Simulation summary

formula, space group, method, result
Y3Al2Ge4, P-1, r²SCAN, density of states at the Fermi level 0.39 per eV per atom
Rb2MoF7, Pmn2_1, r2SCAN+U, "mh* (∥ c) 12 mₑ; m*h,a 19 mₑ"
ScPdP, Pnma, r²SCAN, αs (opaque sample) 52 %; luminous transmittance of a 10 nm thick film 20 %; hyperbolic window width 0.00 eV; ⟨ε2^inter⟩ (800–2500 nm) 14
Fr2CrAs2, Ibam, r2SCAN+rVV10, occupation n_3d per Cr atom 4.9; normalized first moment of the occupied Cr 3d projected density of states about EF -2.26 eV; occupation n_4s per As atom 1.7; normalized first moment of the occupied As 4s projected density of states about EF -10.45 eV; occupation n_4p per As atom 4.1; normalized first moment of the occupied As 4p projected density of states about EF -2.20 eV